First-principles data

When the RuO₂/o-Hf₀.₅Zr₀.₅O₂/RuO₂ stack in short circuit ((001)-oriented Pca2_1 film, O-terminated (100) electrodes) (8 cation planes thick, ordered alloy, rutile RuO2 strained to fit the film, abrupt single-domain model, polarization counted from cubic fluorite, with 1/2 O removed and 1/2 N added for each outermost cation at its top interface, polarized toward the top interface) is calculated with PBEsol on r2SCAN+rVV10 geometries (remark: not checked against measurements; an electrode reconstructed; the film became distorted at an interface; sensitive to spin in the reference capacitor; the reference film became distorted at an interface), the change in the top electron barrier on going from the stoichiometric to the off-stoichiometric interface is -0.15 eV.
When a free-standing 0.8 nm thick (010) film of Ru2Si (space group Pnma) (4 atomic layers, 300 K, current along [100]) is calculated with PBEsol on rescaled r2SCAN geometries (remark: not checked against measurements), the width-normalised Sharvin conductance G_Sh/W is 3.41 G₀/nm, the ballistic electrical conductance divided by cross-section area is 0.331 ×10¹⁵ S/m², the specific ballistic conductance (G/A) divided by its bulk value is 0.642 and the fraction of bulk conductivity at the same constant scattering time is 0.451.
We ran DFT (r2SCAN) on the point defect Moᵢ in corundum (Al₂O₃) (total spin moment of 2 μB in the +2 charge state and 1 μB in the +1 charge state) and found that its generalised configuration coordinate offset ΔQ between the +2 and +1 charge states is 0.97 amu^½ Å and its max. atomic displacement, +2/+1 is 0.07 angstrom.
We ran r2SCAN on HSE06 geometries on the (O_N + Si_B) complex in c-BN (charge +1, spin 1/2, about Cs symmetry, nucleus: B with 4 N at 1.55 to 1.57 Å, 2.39 Å from the atom with the most spin, mean of 2 alike) (remark: this charge is never the stable one) and found that its spin density integrated over the atom's Voronoi cell is 0.021 electrons.
When a bilayer of GaSe-type GaInTe2 (Te-In-Ga-Te from the bottom) on GaSe-type GaInTe2 (Te-Ga-In-Te from the bottom) in AbbA AbbA stacking (anion positions in capital letters, lowest atomic plane first) is calculated with optB86b-vdW (remark: not checked against measurements; sensitive to the choice of valence shells), the total energy relative to the AbbA BccB-stacked bilayer is 97.20 meV per unit cell and the vertical separation between the closest atomic planes of neighboring layers is 4.091 angstrom.
When amorphous Ta₃₉Al₁₄N₄₇ with one Ta atom replaced by La (mean across local environments, one per site) is calculated with RPBE on r2SCAN geometries (remark: not checked against measurements; a learned potential made the glass; sites were chosen for an easy hop of the host's atom), the E_m (hop into adjacent Ta vacancy) is 0.94 eV.
We ran r2SCAN on HSE06 geometries on the (C_Si + C_Si) complex in 3C-SiC (space group No. 216) (3C polytype, charge +1, spin 1/2, about Cs symmetry, nucleus: C with 1 C at 1.57 Å and 2 Si at 1.90 Å, with the most spin) (remark: in a test radical the isotropic part was over 25% off the all-electron value) and found that its ¹³C isotropic hyperfine parameter a_iso is 157 MHz and its dipolar ¹³C hyperfine coupling constant T (A∥ = a_iso + 2T) is 63.4 MHz.
When an O atom (bonded to 1 In and 3 Zn; 3.14 Å from the defect) at interstitial H (charge +1; as a hydroxyl; nearest metals Zn at 2.5 Å, In at 2.6 Å, In at 2.6 Å, In at 3.3 Å and Zn at 3.4 Å) in amorphous indium gallium zinc oxide with an atomic ratio of In:Ga:Zn = 4:1:1 is calculated with DFT (r2SCAN) (remark: not checked against measurements; a learned potential made the glass; without the cell's charged background, about 0.2 eV higher per unit of positive charge; with the core hole its sign may differ), the O 1s binding energy shift without final-state effects, relative to the O average in the defect-free film is -0.04 eV and the O 1s binding energy shift in the initial-state approximation, relative to the same atom without the defect is 0.06 eV.